Within r2SCAN, MgSc₂S₃ (space group Pnma) is found to have a ρλ figure of merit along the worst transport axis of 36.7 ×10⁻¹⁶ Ω m².
ScNi₅As (space group P4/mmm) was studied in r2SCAN, where its ρλ figure of merit along the worst transport axis equals 34.8 ×10⁻¹⁶ Ω m².